Calculated properties

Compound	Space group	System	Functional	Remark	Result
low quartz (SiO₂)	-	silicon–oxygen divacancy (Vac_Si–Vac_O), charge -1, spin 1/2, about C1 symmetry, nucleus: O with 2 Si at 1.67 Å, part of the defect, 2.77 Å from the atom with the most spin	HSE06 hybrid DFT	-	isotropic ¹⁷O hyperfine coupling a 1.13 MHz; axial ¹⁷O hyperfine coupling b (A∥ = a + 2b) -0.23 MHz; quadrupole coupling eQVzz/h of ¹⁷O -8.12 MHz; field-gradient asymmetry η 0.10; net spin on the atom (in its Voronoi cell) -0.001 electrons
clean (110) surface of molybdenum	-	reaction MoO2Br2 → MoO2Br* + Br* at a full inhibitor layer of acetic acid (bound by AcOH → C2H3O* + O* + ½ H2; 3.9 per nm²), 1.54 nm² surface unit cell	r²SCAN+rVV10	not checked against measurements; an unconfirmed saddle	transition-state energy (relative to the separated reactants) -2.08 eV; activation barrier (from the adsorbed state) 0.08 eV
titanium nitride (TiN)	Fm3̄m, cubic	cleavage fracture on (100) planes, interlayer spacing 2.12 Å at the cut, mixed Ti/N termination on both faces	r2SCAN meta-GGA	-	rigid separation energy (at a rigid opening of 0.15 Å) 0.197 J/m²; rigid separation energy (at a rigid opening of 0.3 Å) 0.616 J/m²; rigid separation energy (at a rigid opening of 0.39 Å) 0.901 J/m²; rigid separation energy (at a rigid opening of 0.45 Å) 1.093 J/m²; rigid separation energy (at a rigid opening of 0.6 Å) 1.548 J/m²; rigid separation energy (at a rigid opening of 0.8 Å) 2.074 J/m²
monoclinic HfO2	P21/c	Sn on Hf's site, charge -1, spin 1/2, about C1 symmetry, nucleus: O with 3 Hf at 2.12 to 2.19 Å and 1 Sn at 2.31 Å, 2.31 Å from the atom with the most spin	PBEsol on HSE06 geometries	this charge is never the stable one	isotropic ¹⁷O hyperfine coupling a -87.1 MHz; axial ¹⁷O hyperfine coupling b (A∥ = a + 2b) -11.1 MHz; quadrupole coupling eQVzz/h of ¹⁷O -1.00 MHz; net spin on the atom (in its Voronoi cell) 0.089 electrons
Ru at the Σ5 (310)[001] symmetric tilt grain boundary in fcc Cu	-	substituted for Cu, areal solute concentration 2.47 atoms/nm²	r2SCAN meta-GGA	-	shortest Ru-Cu distance 2.62 Å; Bader charge of the Ru solute -0.04 e; expansion normal to the boundary, relative to the clean one 0.02 Å
hydroxylated ZrO₂(1̄11) in the monoclinic phase, with 4.5 bridging OH/nm²	-	inhibitor layer of trimethoxy(propyl)silane (bound by Si(nPr)(OMe)3 + H* → SiC5H13O2* + CH4O), 1.33 nm² surface unit cell	rev-vdW-DF2//r²SCAN+rVV10	r2SCAN+rVV10 missed its lab check on layers' densities and losses; sensitive to the site	reaction energy per added molecule (from 0 to 0.8 per nm²) -1.49 eV; reaction energy per added molecule (from 0.8 to 1.5 per nm²) -1.57 eV; reaction energy per added molecule (from 1.5 to 2.3 per nm²) -1.60 eV; reaction energy per added molecule (from 2.3 to 3 per nm²) 0.78 eV
SiMe3Cl adsorbed on diamond(100)-(2×1), with one H on each dimer atom	-	coverage 0.99 per nm², intact	RPBE-D3//r²SCAN+rVV10	not checked against measurements	adsorption energy (negative if bound) -0.36 eV
silicon (100)-(2×1) with a single hydrogen on each dimer atom	-	etch step (*Si)SiF3 → *SiF + SiF2(g) (SiF2 leaving; once the site has reacted with 2 HF), surface unit cell of 1.18 nm²	ωB97M-V//r²SCAN+rVV10	not checked against measurements	reaction energy (to the adsorbed products, before desorption) 1.54 eV
aqueous-phase scission of the silicon–oxygen bond in Si(OSiH₃)F₂-OSiH₃ (a molecular model for SiO₂) by HF	-	1 further explicit water, etchant at 1 mol/L, associative path	r²SCAN-D4/SMD//B3LYP-D4	this method missed its lab check	Gibbs energy barrier at 25 °C (largest rise from the reactants or any minimum reached first) 44.6 kJ/mol; log10 of the Eyring rate per bond in s⁻¹ (25 °C, 1 mol/L of etchant) 5.0
AlH(MeCp) adsorbed on Al/Sc-terminated Al3Sc(111)	-	-	rev-vdW-DF2	-	shortest bond from adsorbate Al to surface Sc 2.73 Å; shortest bond from adsorbate Al to surface Al 2.77 Å; shortest bond from adsorbate H to surface Sc 1.98 Å; longest Al-C bond length within the adsorbate 2.34 Å; longest C-C bond length within the adsorbate 1.50 Å; Al-H bond length within the adsorbate 1.71 Å
Co	Fm3̄m, cubic	bound vacancy–boron pair, ferromagnetically ordered	RPBE	not checked against measurements	log10 of the vacancies per host atom needed to trap half of the B (100 °C) -15.7; log10 of the vacancies per host atom needed to trap half of the B (400 °C) -9.7; log10 of the vacancies per host atom needed to trap half of the B (800 °C) -6.9
aqueous cleavage of the Si-O bond of Si(OH)2-O in the ring Si(OH)2O(SiH2O)4 (a cluster model of SiO2) by acid hydrolysis with H3O⁺	-	3 additional explicit H₂O, etchant at 1 mol L⁻¹, associative reaction path	r²SCAN-D4/SMD//B3LYP-D4	this method missed its lab check; the change with temperature is unreliable; probably too high, as the hydronium must stay beside the bond	log10 of the Eyring rate per bond in s⁻¹ (80 °C, 1 mol/L of etchant) -1.1; log10 of the Eyring rate per bond in s⁻¹ (160 °C, 1 mol/L of etchant) -0.6
gaseous TaO(OH)	-	name: hydroxooxotantalum	ωB97M-V without VV10//ωB97X-D3(BJ)	spin-contaminated	dipole moment 2.31 D
CoCl₂(NH₃)⁻(g, loosely bound complex) → CoCl₂⁻(g) + NH₃(g)	-	-	ωB97M-V//ωB97X-D3(BJ)	not checked against measurements	dissociation energy at 0 K 0.21 eV
gas-phase dissociative ionization e⁻ + NHtBu → (CH3)2CNH⁺ + CH3 + 2 e⁻	-	parent molecule: tert-butylaminyl radical	ωB97M-V//ωB97X-D3(BJ)	not checked against measurements	thermochemical threshold energy at 0 K 9.61 eV
a stack of MoSe2, WSe2 and MoSe2 (bottom to top) in AbA BaB AbA stacking	-	sites lettered from the bottom, anions in capitals, strained to a common lattice	DFT-LDA	not checked against measurements	valence band maximum relative to the vacuum above -5.186 eV; conduction band minimum relative to the vacuum above -4.235 eV
amorphous indium-zinc oxide (1:2 In:Zn)	-	O vacancy (charge +1; the missing O was bonded to 2 In and 2 Zn; nearest metals Zn at 2.1 Å, Zn at 2.2 Å, In at 2.3 Å, In at 2.6 Å and Zn at 3.3 Å)	HSE06 hybrid DFT	not checked against measurements; a learned potential made the glass; it may ionize in a larger cell	energy relative to the mean of the two neighbouring charge states (positive if this form is never stable) 1.25 eV
4H-SiC	P63mc	interstitial Si, net spin 0 μB at charge +4 and 1 μB at charge +3, in a metastable form at charge +3	DD-r²SCAN	one charge is never the lowest (negative U); an unsure charge correction; such values missed their lab check	relaxation energy (charge +4, from the geometry of charge +3) 0.41 eV; Huang Rhys factor (charge +4, from the geometry of charge +3) 5.3; effective phonon energy (charge +4, along the +4/+3 configuration coordinate) 71 meV; relaxation energy (charge +3, from the geometry of charge +4) 0.29 eV; Huang Rhys factor (charge +3, from the geometry of charge +4) 4.1; effective phonon energy (charge +3, along the +4/+3 configuration coordinate) 59 meV
aluminum oxide (Al₂O₃)	R3̄c, rhombohedral	corundum prototype, [101̄0] tensile test, uniaxial stress state	r2SCAN meta-GGA	-	transverse strain (perpendicular to the load and to [-12-10], at 1% tensile strain) -0.2 %; transverse strain (perpendicular to the load and to [-12-10], at 2.5% tensile strain) -0.4 %; transverse strain (perpendicular to the load and to [-12-10], at 5% tensile strain) -0.7 %; transverse strain (perpendicular to the load and to [-12-10], at 7.5% tensile strain) -0.8 %; transverse strain (perpendicular to the load and to [-12-10], at 8.8% tensile strain) -0.8 %; transverse strain (perpendicular to the load and to [-12-10], at 10% tensile strain) -0.8 %
the reaction CO* → C* + O* on Ru(10-15) precovered with 14.8 O per nm²	-	1.35 nm² cell	rev-vdW-DF2	the barrier may be too high, as the path starts above the reactants' lowest state; the surface itself rearranges; the layer rearranges into a higher form than its reference, and a lower one may exist; the search may have missed a lower arrangement of the layer	C-O distance in the transition state (breaking bond) 1.97 Å; magnitude of the transition state's imaginary frequency (rigid slab) 384 cm-1; net Bader charge on the adsorbate in the transition state -1.09 e; zero-point correction to the forward barrier -0.07 eV
low-density a-InGaZnO₄ (ρ = 5.24 g/cm³)	-	O atom (bonded to 3 In and 1 Ga at 1.84 to 2.54 Å), pristine, quenched model 8	r²SCAN with semicore states	such values missed their lab check; a learned potential made the glass	quadrupole coupling C_Q of ¹⁷O -2.61 MHz
isolated neutral Al–Ga diatomic system	-	most stable electronic state found	scalar-relativistic r²SCAN	-	highest occupied orbital energy (1.8 Å apart) -5.19 eV; highest occupied orbital energy (2 Å apart) -4.86 eV; highest occupied orbital energy (2.2 Å apart) -4.58 eV
β-Si₃N₄	-	O–C defect pair (Oᵢ–C_N), charge 0, spin 1/2, on the N site with 3 Si at a mean 1.74 Å, about Cs symmetry, nucleus: N with 3 Si at 1.73 to 1.75 Å, 3.38 Å from the atom with the most spin, mean of 2 alike	HSE06 hybrid DFT	-	net p spin on the atom (in its PAW sphere) 0.011 electrons
dissociative ionization of gaseous Rh(O₂CH)₃ to Rh(O₂CH)₂⁺ + O₂CH + 2e⁻ by electron impact	-	-	B2GP-PLYP-D3(BJ)//ωB97X-D3(BJ)	not checked against measurements; a ground state's spin is unsure	thermochemical threshold energy at 0 K 12.34 eV